When VZrCN (P4mm) (with the lattice vectors of TiZrCN) is calculated with PBEsol, the refractive index at 589 nm is 2.893, the refractive index at 193 nm is 2.059 and the extinction coefficient at 193 nm is 1.872.
When the zirconium tungsten silicide Zr2WSi2 (P4/mbm) ((001) in-plane biaxial strain of +2.4%) is calculated with r²SCAN (remark: doubtful), the refractive index at 589 nm is 3.526.
We ran rMGGAC on Pb6S2SeTe3 (C2/m) (+1.5% biaxial strain in the (001) plane) (remark: doubtful) and found that its refractive index at 589 nm is 5.256.
When intermetallic Ti3Fe4Ga (P4/mmm) is calculated with PBEsol (remark: doubtful: two programs disagree under PBEsol), the refractive index at 589 nm is 4.704, the extinction coefficient at 589 nm is 3.924 and the extinction coefficient at 193 nm is 2.390.
We ran r²SCAN on intermetallic Nb4RhCu (Cmmm) (remark: doubtful: two programs disagree under PBEsol) and found that its refractive index at 589 nm is 3.268.
We ran PBEsol on GeSnO3 (Pm-3m) (remark: doubtful: two programs disagree under PBEsol) and found that its refractive index at 589 nm is 3.102.
We ran MS2 on K2SnSeTe (P2_1/m) and found that its refractive index at 589 nm is 2.439, its extinction coefficient at 589 nm is 0.434, its refractive index at 193 nm is 1.258 and its extinction coefficient at 193 nm is 1.323.
We ran PBEsol on the cesium copper fluoride CsCuF4 (P4/mmm) and found that its refractive index at 589 nm is 1.017, its refractive index at 193 nm is 1.433 and its extinction coefficient at 193 nm is 0.019.
We ran r²SCAN+D3(BJ) on InBiSb2S3Te3 (Cm) (100% unlike-species pairs, Cm ordering) (remark: doubtful) and found that its refractive index at 589 nm is 4.925.
We ran r²SCAN on the titanium ruthenium carbide Ti2Ru6C (Fm-3m) (remark: doubtful: two programs disagree under PBEsol) and found that its refractive index at 589 nm is 6.050, its extinction coefficient at 589 nm is 3.857 and its extinction coefficient at 193 nm is 2.442.
When the strontium tin platinum oxide Sr2SnPtO6 (Fm-3m) is calculated with PBEsol (remark: doubtful: two programs disagree under PBEsol), the refractive index at 589 nm is 2.447.
When the gold silver phosphide Au5AgP (P4/mmm) is calculated with r²SCAN, the refractive index at 589 nm is 1.872 and the extinction coefficient at 193 nm is 1.669.
When the scandium titanium ruthenium boride ScTiRu6B (P4/nmm) is calculated with r²SCAN (remark: doubtful: two programs disagree under PBEsol), the refractive index at 589 nm is 4.548.
We ran PBEsol on the hafnium bismuth phosphide Hf6Bi2P (P-62m) (remark: doubtful: two programs disagree under PBEsol) and found that its refractive index at 589 nm is 3.630.
We ran PBEsol on intermetallic FeCo4Sn5 (P4/mmm) (remark: doubtful: two programs disagree under PBEsol) and found that its refractive index at 589 nm is 2.296, its extinction coefficient at 589 nm is 2.691, its refractive index at 193 nm is 1.319 and its extinction coefficient at 193 nm is 3.005.
When tin selenide (SnSe) (I4/mmm) is calculated with OFR2 (remark: doubtful), the refractive index at 589 nm is 4.668. In experiments on SnSe (Pnma), the refractive index is 3.8 (at 589 nm).
When MgTaRu2 (P4/mmm) is calculated with PBEsol (remark: doubtful), the refractive index at 589 nm is 4.443 and the extinction coefficient at 193 nm is 2.637.
When Bi2Te3 (P21/m) is calculated with PBEsol (remark: doubtful: two programs disagree under PBEsol), the refractive index at 589 nm is 5.909. Experiment gives Bi2Te3 (phase not stated) a refractive index of 9.2 (mean over infrared transmission region).
When intermetallic Nb3CuFe2 (P4/mmm) is calculated with r²SCAN (remark: doubtful: two programs disagree under PBEsol), the refractive index at 589 nm is 3.086, the extinction coefficient at 589 nm is 3.379 and the extinction coefficient at 193 nm is 2.547.
We ran rMS-RPBEl on the lead mercury telluride Pb3HgTe4 (P4/mmm) (at p = 2 GPa) (remark: doubtful) and found that its refractive index at 589 nm is 4.298 and its extinction coefficient at 589 nm is 4.665.
We ran r²SCAN on V4Fe5Ge (P4/mmm) (remark: doubtful: two programs disagree under PBEsol) and found that its refractive index at 589 nm is 3.429, its extinction coefficient at 589 nm is 2.861, its refractive index at 193 nm is 1.254 and its extinction coefficient at 193 nm is 2.213.
We ran r²SCAN on intermetallic Zr2AuIn3 (R-3m) (remark: doubtful) and found that its refractive index at 589 nm is 3.368.
When intermetallic W5Mo7 (P2/m) ((001) in-plane biaxial strain of -2%) is calculated with PBEsol (remark: doubtful), the refractive index at 589 nm is 3.988.
When GeMg4O5 (I4/mmm) (at 15 GPa) is calculated with PBEsol, the refractive index at 589 nm is 2.037, the refractive index at 193 nm is 2.350 and the extinction coefficient at 193 nm is 0.736.